We ran EAM (force field) on tetragonal Pd2Ta5 (space group I4/mmm) (ε_biax = +1.6% in the (001) plane) and found that its lowest optical phonon at the zone centre (negative if imaginary) is 60.32 cm⁻¹.
We ran r²SCAN on rhombohedral Pb5S4Se (space group R3m) (same cell size and shape as Hg5S4Se) and found that its lowest optical phonon at the zone centre (negative if imaginary) is -58.83 cm⁻¹.